Computed values

VASP (PBE, rigid bands) gives CN|Ge4|Br at −0.5% strain with 20×10¹² electrons per cm² an electric-field-induced band gap shift of -39 meV.
r2SCAN gives H|Ge1Si1|Cl at −1.5% strain with 16.5×10¹² holes per cm² an electric-field-induced band gap shift of 43 meV.